crystal & space group & system & method & remark & result \\
\hline
Co solute at the hcp Ru (213̄1) twin boundary & - & sitting substitutionally on Ru positions, solute excess counted as 1.07 solute atoms per nm² & r2SCAN & the functionals differ on the solute's moment & magnetic moment of the Co solute 1.56 μB \\
orthorhombic Ta₃N₅ & - & substitutional sodium on the tantalum site, 4c Wyckoff site, 6 N neighbors, mean distance 2.08 Å & r2SCAN with HSE06 band edges & a charge may not be stable & zero phonon line (hole capture at charge -1) 1.42 eV; relaxation energy (hole capture at charge -1) 0.70 eV; mean phonon energy (hole capture at charge -1) 104 meV; classical barrier to nonradiative capture (hole capture at charge -1) 0.18 eV; emission width at 300 K (hole capture at charge -1) 0.65 eV \\
H₂O₂/HF oxidation of the Ge-Ge bond in GeH₂(OH)-GeH₃, a cluster model of germanium, in water & - & 1 mol dm⁻³ preassociated etchant, 3 further water molecules treated explicitly, oxidation in more than one elementary step & r2SCAN-D4/SMD//B3LYP-D4 & this method missed its lab check; no saddle was found, so a constrained structure stands in for it & Gibbs energy of the first transition state relative to the separated reactants (Ge-O forms and H transfer, 25 °C) 60.5 kJ/mol \\
RuAl & #221 & magnesium atoms randomly occupying ruthenium lattice sites, Ru-site fraction 12%, overall site fraction 6.1/100, no phonons, direction-averaged & r2SCAN + Kubo-Greenwood on PBEsol geometries & - & residual resistivity 57.9 μΩ cm; residual resistivity per defect concentration 9.4 μΩ cm per % of sites \\
Si & - & strontium at a substitutional site, 1×10²⁰ defects per cm³ in the +1 charge state, 1 unpaired spin each, Sr displaced from the lattice site, without phonon-carrier scattering & PBEsol (partly with r2SCAN force constants) + T-matrix and Boltzmann transport & the same calculation in r2SCAN missed its lab check on dopants that give free carriers; leaves out scattering by the defect's spin or reorientation; rough, as its spin state depends on the k-points; rough, as an atom is too loosely held to be harmonic; rough, as it relaxed to another structure than r2SCAN's; that move may be an artifact of one k-point; sensitive to a small gap between the defect's levels & lattice thermal conductivity at 300 K (free paths limited by boundaries to 20 nm) 9.07 W/(m K); lattice thermal conductivity at 300 K (free paths limited by boundaries to 100 nm) 13.9 W/(m K); lattice thermal conductivity at 300 K (free paths limited by boundaries to 1000 nm) 18.0 W/(m K) \\
alpha-Al₂O₃ & - & hafnium–nitrogen complex (Hf_Al–N_O), lowest-energy configuration for each charge state & DD-r2SCAN & the supercell may bias an open shell's anisotropy; not checked against measurements & lowest principal value of the elastic dipole (positive if it expands the crystal) (charge -1, Fermi level at the valence band top) 14.4 eV; middle principal value of the elastic dipole (positive if it expands the crystal) (charge -1, Fermi level at the valence band top) 28.3 eV; highest principal value of the elastic dipole (positive if it expands the crystal) (charge -1, Fermi level at the valence band top) 33.5 eV \\
ZrO₂ in the monoclinic P21/c phase with cation-site fractions of 3.12% La and 3.12% Sc and a compensating O-site vacancy fraction of 1.56% & - & stress-free, Zr₃₀LaScO₆₃ SQS supercell, one configuration & r2SCAN+rVV10 & - & mean Born effective charge of La 4.36 e; mean Born effective charge of Zr 5.28 e; mean Born effective charge of Sc 4.02 e; mean Born effective charge of O -2.65 e \\
(0001) face of beta-Si₃N₄ with surface densities of 6.0 nm⁻² F and 6.0 nm⁻² NH & - & Al atom (bonded to 2 C and Cl, and to F of the surface) of intact adsorbed AlMe2Cl, surface concentration Γ = 0.67 nm⁻² & HSE06 ΔSCF on r2SCAN+rVV10 geometries & its lab check passed, but had no case like this; its calibration, in a metal, may not carry over & core-level Al 2p3/2 binding energy (from the vacuum level of the adsorbate-free surface, calibrated to one measured line) 79.04 eV \\
initially clean asymmetric-dimer Ge(100)-p(2×2) with Br added to a coverage of 6.3 × 10¹⁴ atoms/cm² & - & recoil ejection of Br from the surface, outward normal impulse on an outermost bromine atom bound to 1 surface germanium atom, recoil energy 3.941 eV, one trajectory in a 1.28 nm² simulation cell at 0 K & r2SCAN molecular dynamics & - & greatest force pulling the Br back 2.11 eV/Å; rise of the Br at the greatest force 0.60 Å; angle of its flight from the normal (as the Br comes clear) 18 degrees; kinetic energy of its lateral motion (as the Br comes clear) 0.05 eV; kinetic energy of the slab (as the Br comes clear) 0.27 eV; largest displacement in the slab (as the Br comes clear) 0.80 Å \\
TiAlN₂ & #141 & one extra V atom, ordered alloy, replacing one Al, which is displaced (kick-out) & r2SCAN & - & Bader charge of V 1.16 e; magnetic moment of V 0.38 μB; relaxation volume 20.6 Å³; shortest V-N distance 1.95 Å; shortest V-Al distance 2.22 Å; shortest V-Ti distance 2.38 Å \\
unsupported 6-cation-layer (001) slab cleaved from ferroelectric o-ZrO₂ (Pca21) & - & in-plane lattice biaxially strained by -1.5%, c is the polar axis, negative face decorated with H⁺ and positive face with OH⁻, each at 1 per 26 Å² & one-shot HSE06 on r2SCAN+rVV10 orbitals and geometries & not checked against measurements; rough, as the bare film leaves this phase & energy change from the bare film (per pair of charges put on the faces, taking up H2O, negative if favorable) -0.115 eV \\
amorphous InGaZnO₄ generated with a cooling rate of 270 K/ps & - & O atom (bonded to 2 Ga and 2 Zn; 2.66 Å from the defect) at an O vacancy with one H 3.5 Å away (charge -1; as H on metal; the missing O was bonded to 1 In and 3 Zn; the metals nearest to the vacant site are In at 1.6 Å, In at 1.8 Å, Zn at 2.0 Å, Zn at 3.6 Å and In at 3.9 Å) & r2SCAN & such values missed their lab check; a learned potential made the glass; metals trap two of the electrons, and in HSE06 such forms are almost never as stable as charge +1; includes a lasting rearrangement of the glass; the sign means little, as η is near 1 & quadrupole coupling C_Q of ¹⁷O -2.58 MHz; field-gradient asymmetry η 0.96 \\
reaction SiH₃CH₃* → CH₃* + SiH₃* on Si-terminated tetragonal MoSi₂(112) precovered with 1.8 C₆H₆ per nm² & - & lateral cell area: 1.65 nm² & RPBE//rev-vdW-DF2 & - & energy of the transition state relative to the gas-phase reactant 2.09 eV \\
a-Ga-Zn-O (cation ratio Ga:Zn = 2:1) & - & O atom (bonded to 3 Ga; 3.36 Å from the defect) at an O vacancy (charge +2; the missing O was bonded to 2 Ga and 1 Zn; nearest metals Zn at 1.9 Å, Ga at 1.9 Å, Ga at 3.0 Å, Zn at 3.3 Å and Ga at 3.5 Å) & LAK on r2SCAN geometries & such values missed their lab check; a learned potential made the glass & quadrupole coupling C_Q of ¹⁷O 4.60 MHz \\
a-Ga-Zn-O (cation ratio Ga:Zn = 1:1) & - & Zn atom (bonded to 5 O; to 4 O without the defect; 2.44 Å from the defect) at interstitial H (charge +1; as a hydroxyl; nearest metals Ga at 2.4 Å, Zn at 2.4 Å, Ga at 3.0 Å, Zn at 3.1 Å and Zn at 3.5 Å) & HSE06 on r2SCAN geometries & such values missed their lab check; a learned potential made the glass & quadrupole coupling C_Q of ⁶⁷Zn -11.5 MHz \\
amorphous Hf0.5Zr0.5O2 on amorphous SiO2 & - & O atom (bonded to 1 H at 0.97 Å, 1 Si at 1.70 Å and 1 Hf at 2.21 Å; bonded to the added H; 0.9 Å into the amorphous SiO2 from the interface) at interstitial H (charge +1; 1.7 Å into the amorphous SiO2 from the interface) in a stack & r2SCAN ΔSCF on HSE06 geometries & atoms' shifts narrowly missed their lab check; one small model of the interface; includes this model's interface dipole & core-level O 1s binding-energy shift (relative to the mean line inside the amorphous Hf0.5Zr0.5O2 without the defect) 3.65 eV \\
AlN & - & substitutional platinum on the aluminum site, M_tot = 2 μ_B at q = +1, M_tot = 3 μ_B at q = 0 & HSE06 & - & transition level above valence band (+1/0) 1.63 eV; transition level below conduction band (+1/0) 3.97 eV \\
amorphous In-Ga oxide (In:Ga = 3:1) & - & O atom (bonded to 3 In and 1 Ga; 2.56 Å from the defect) at interstitial H (charge -1; as H on metal; nearest metals In at 1.8 Å, In at 1.9 Å, In at 2.9 Å, In at 3.2 Å and In at 3.3 Å) & r2SCAN & not checked against measurements; a learned potential made the glass; usually not the lowest form at this charge; without the cell's charged background, about 0.2 eV higher per unit of positive charge; with the core hole its sign may differ & initial-state O 1s binding-energy shift (relative to its element's mean in the defect-free film) -0.60 eV; initial-state O 1s binding-energy shift (relative to the same atom without the defect) -0.15 eV \\
single Sb adatom at a close-packed step of Cu(100) & - & - & r2SCAN+rVV10 & - & energy at the step's foot relative to the terrace -0.348 eV \\
baddeleyite-type HfO₂ & - & vacancy–vacancy complex (V_Hf–V_O), O site with 3 Hf ligands, mean bond length 2.08 Å, net spin moment 1 μB when the charge is +1 and 0 μB when it is 0 & r2SCAN & - & mass-weighted displacement ΔQ between the charge states (+1/0) 4.54 amu^½ Å; largest displacement of an atom between the charge states (+1/0) 0.40 Å \\
α-cristobalite SiO2(101) with 4.9 single silanols per nm² & - & band of the O-H stretch of weakly hydrogen-bonded OH bonded to Si (one mode per cell) at the reacting site before the step O-SiMe3* + InMe3 → O-InMe2* + SiMe4 (earlier: SiMe3(NMe2) binds at O-H and loses NMe2 as HNMe2), 1.6 nm² cell & rev-vdW-DF2 & not checked against measurements & infrared intensity (per cell, field normal to the surface) 1.2 km/mol \\
gaseous Ti(C5Me5)(OMe)2 & - & name: dimethoxo(pentamethylcyclopentadienyl)titanium & G0W0@ωB97X-D3(BJ)//ωB97X-D3(BJ) & not checked against measurements & binding energy of occupied level 13 (counted from the highest, with levels of like energy grouped) 14.6 eV; binding energy of occupied level 14 (counted from the highest, with levels of like energy grouped) 14.6 eV; binding energy of occupied level 15 (counted from the highest, with levels of like energy grouped) 14.7 eV; binding energy of occupied level 16 (counted from the highest, with levels of like energy grouped) 14.9 eV; binding energy of occupied level 17 (counted from the highest, with levels of like energy grouped) 15.4 eV; binding energy of occupied level 18 (counted from the highest, with levels of like energy grouped) 16.9 eV \\
Si-Ge oxidation in Si(GeH₃)₃-GeH₃ (cluster model for SiGe) by peroxyethanoic acid with added HF, aqueous & - & microsolvated by 3 additional waters, 1 M etchant with its components preassociated, oxidation in a single step & ωB97M-V/SMD//B3LYP-D4 & this method missed its lab check; ωB97M-V's barriers for Ge and SiGe are far above those from measured etch rates & gas-phase electronic part of the Gibbs energy barrier at 25 °C 94.8 kJ/mol; continuum solvation part of the Gibbs energy barrier at 25 °C -19.9 kJ/mol; zero-point part of the Gibbs energy barrier at 25 °C -5.3 kJ/mol; thermal enthalpy part of the Gibbs energy barrier at 25 °C 2.1 kJ/mol; entropic (-TΔS) part of the Gibbs energy barrier at 25 °C 53.9 kJ/mol \\
bare tetragonal SrTiO3(001), SrO-ended & - & recoil ejection of Sr from the surface, momentum imparted along the outward normal to Sr lying 0.19 Å below the uppermost atom and held to the surface by 8 Sr-O bonds, 1.21 nm² surface cell at 0 K & HSE06 on r2SCAN geometries & not checked against measurements & frozen-atom removal energy (to take neutral Sr far away with every atom frozen) 11.20 eV \\